Computed values

[ωB97X-D3(BJ)] gaseous TaOCl3⁻, doublet, anion of: trichlorooxotantalum: max. bond angle Cl-Ta-O = 114 deg
[ωB97X-D3(BJ)] gaseous TaCl5(thf)⁺, doublet, cation of: pentachloro(tetrahydrofuran)tantalum: max. bond angle Cl-Ta-O = 175 deg